First-principles data

Formula; Case; Theory; Remark; Result
HfCp(NMe2)3 adsorbed on θ-TaN(0001), with a full layer of NH in the places of the next N; coverage 1.12 per nm², intact; rev-vdW-DF2; "not checked against measurements; an idealized termination"; adsorption energy, negative when adsorption is favourable -0.81 eV
Al(CH3)3 adsorbed on Al-terminated RuAl(100) precovered with 5.6 Cl per nm²; 1.07 nm² cell; optB88-vdW//rev-vdW-DF2; "the same calculation in rev-vdW-DF2 missed its lab check on clean surfaces; the search may have missed a lower arrangement of the layer"; "surface binding energy of the adsorbate, Eb (negative if bound) -1.74 eV; E_ads − E_ads(clean surface), positive if weaker -0.27 eV"
trisilylamine adsorbed on fluorinated bixbyite Y2O3(111), with 3.1 bridging F per nm²; coverage 0.52 per nm², intact; HSE06-D3//r²SCAN+rVV10; not checked against measurements; adsorption energy, negative when adsorption is favourable -1.85 eV
Al(CH3CH(CH2)CH3)3 adsorbed on Al/Sc-terminated Al3Sc(111) precovered with 2.0 (MeCp) per nm²; 2.03 nm² cell; rev-vdW-DF2; this method missed its lab check on clean surfaces; surface binding energy of the adsorbate, Eb (negative if bound) -1.34 eV
H2 on Si-terminated Mo3Si(110) with 17.7 H atoms per nm² preadsorbed; 1.35 nm² cell; RPBE//rev-vdW-DF2; "the same calculation in rev-vdW-DF2 missed its lab check on clean surfaces; an adsorbed state may be short-lived; the search may have missed a lower arrangement of the layer"; "surface binding energy of the adsorbate, Eb (negative if bound) -0.02 eV; E_ads − E_ads(clean surface), positive if weaker 0.14 eV"
H2O on the methylcyclopentadienyl-modified Ru(0001) slab (initial MeCp surface density 1.9 per nm²); 1.59 nm² cell; optB88-vdW//rev-vdW-DF2; the same calculation in rev-vdW-DF2 missed its lab check on clean surfaces; surface binding energy of the adsorbate, Eb (negative if bound) -0.54 eV
Cu(dmap)2 adsorbed on Al/Cu-terminated η2-CuAl(001) (axes b < c < a); dmap: 1-dimethylamino-2-propoxide; r²SCAN+rVV10//rev-vdW-DF2; the same calculation in rev-vdW-DF2 missed its lab check; "surface binding energy of the adsorbate, Eb (negative if bound) -5.22 eV; ΔE_form, energy zero set by solid Cu and CH4, H2O, NH3 and H2 gases 6.30 eV"
CH3 on Si-terminated NbSi2(10-12) with 6.5 Br atoms per nm² preadsorbed; 1.53 nm² cell; RPBE//rev-vdW-DF2; "the same calculation in rev-vdW-DF2 missed its lab check on clean surfaces; the surface itself rearranges"; "surface binding energy of the adsorbate, Eb (negative if bound) -1.34 eV; E_ads − E_ads(clean surface), positive if weaker 0.69 eV"
CH3 adsorbed on the mixed aluminum/nickel-terminated (110) face of NiAl already covered with 3.2 Al(CH3) species per square nanometer; 0.94 nm² cell; RPBE//rev-vdW-DF2; the same calculation in rev-vdW-DF2 missed its lab check on clean surfaces; "surface binding energy of the adsorbate, Eb (negative if bound) -1.14 eV; E_ads − E_ads(clean surface), positive if weaker -0.02 eV"
NH2 on α-Al2O3(0001) chlorinated to 5.1 terminal Cl per nm², with 5.1 bridging OH per nm²; coverage 0.73 per nm², intact; rev-vdW-DF2//r²SCAN+rVV10; "not checked against measurements; at best metastable, as a reacted form is lower in r2SCAN+rVV10"; adsorption energy, negative when adsorption is favourable -1.40 eV
H2O on Ir(111) precovered with C5HF6O2 (hfac) at 1.9 per nm²; 1.61 nm² cell, hfac: hexafluoroacetylacetonate; RPBE//rev-vdW-DF2; "the same calculation in rev-vdW-DF2 missed its lab check on clean surfaces; the layer rearranges into a higher form than its reference, and a lower one may exist"; surface binding energy of the adsorbate, Eb (negative if bound) 0.11 eV
CH3 on Si-terminated tetragonal WSi2(112) with 14.5 preadsorbed Si atoms/nm²; 1.24 nm² cell; rev-vdW-DF2; "this method missed its lab check on clean surfaces; the surface itself rearranges; an adsorbed state may be short-lived; the search may have missed a lower arrangement of the layer"; "surface binding energy of the adsorbate, Eb (negative if bound) -3.13 eV; E_ads − E_ads(clean surface), positive if weaker -0.23 eV"
pyridine adsorbed on GaN(0001), with three Cl for every four top Ga atoms; coverage 0.95 per nm², intact; ωB97M-V//r²SCAN+rVV10; "not checked against measurements; the slab has an unscreened polarization field"; adsorption energy, negative when adsorption is favourable -0.46 eV
HCOOH adsorbed on Cl-terminated Si(111), with one Cl on each top Si atom; coverage 0.87 per nm², intact; HSE06-D3//r²SCAN+rVV10; not checked against measurements; adsorption energy, negative when adsorption is favourable -0.20 eV
Ta(CH3)3Cl2 on Si-terminated TaSi2(10-12) with 7.9 Cl atoms per nm² preadsorbed; 1.53 nm² cell; optB88-vdW//rev-vdW-DF2; "the same calculation in rev-vdW-DF2 missed its lab check on clean surfaces; the surface itself rearranges; the layer rearranges into a lower form than its reference; may include a further rebuilding of the surface"; surface binding energy of the adsorbate, Eb (negative if bound) -0.58 eV
adsorption system of C2H6 on hydroxylated HfO2(001) (monoclinic phase), 7.6 bridging OH nm^-2; coverage 0.95 per nm², intact; r²SCAN+rVV10; not checked against measurements; adsorption energy, negative when adsorption is favourable -0.34 eV
Ti(N(CH3)2)2Cl2 adsorbed on Si-terminated C54-TiSi2(111) precovered with 3.7 N(CH3)2 per nm²; 1.36 nm² cell; optB88-vdW//rev-vdW-DF2; the same calculation in rev-vdW-DF2 missed its lab check on clean surfaces; surface binding energy of the adsorbate, Eb (negative if bound) -0.68 eV
adsorbed (CH3)2NNH2 on Rh(111) with preadsorbed PF3 at 3.0 per nm²; 1.01 nm² cell; RPBE//rev-vdW-DF2; the same calculation in rev-vdW-DF2 missed its lab check on clean surfaces; "surface binding energy of the adsorbate, Eb (negative if bound) -0.41 eV; E_ads − E_ads(clean surface), positive if weaker -0.05 eV"
SiH2Cl2 on acac-precovered (3.4 nm⁻²) Si-terminated CoSi2(111); 1.49 nm² cell, acac: acetylacetonate; RPBE//rev-vdW-DF2; "the same calculation in rev-vdW-DF2 missed its lab check on clean surfaces; the surface itself rearranges; the layer rearranges into a lower form than its reference; an adsorbed state may be short-lived; the layer has a lower arrangement that the search missed"; surface binding energy of the adsorbate, Eb (negative if bound) 0.12 eV
CH3CH2SH(ads) on the clean (100) face of NiO; coverage 0.73 per nm², intact; HSE06-D3//r²SCAN+rVV10; "not checked against measurements; no Hubbard U"; adsorption energy, negative when adsorption is favourable -0.91 eV
GaEt3 adsorbed on bare rutile TiO2(110); coverage 0.87 per nm², intact; ωB97M-V//r²SCAN+rVV10; "not checked against measurements; depends on the slab's thickness; at best metastable, as a reacted form is lower in r2SCAN+rVV10"; adsorption energy, negative when adsorption is favourable -1.37 eV
(EtCp)2Ru on the bare (111) face of Al; coverage 0.91 per nm², intact; rev-vdW-DF2; the same calculation in r2SCAN+rVV10 missed its lab check; adsorption energy, negative when adsorption is favourable -0.73 eV
trisilylamine adsorbed on Ge(100)-(2×1), with one OH and one H on each dimer, and every OH on the same side of the row; coverage 0.78 per nm², intact; HSE06-D3//r²SCAN+rVV10; "not checked against measurements; at best metastable, as a reacted form is lower in r2SCAN+rVV10"; adsorption energy, negative when adsorption is favourable -0.75 eV
SiMe3Cl adsorbed on α-quartz SiO2(0001) with 9.7 F per nm²; coverage 0.70 per nm², intact; RPBE-D3//r²SCAN+rVV10; not checked against measurements; adsorption energy, negative when adsorption is favourable -0.28 eV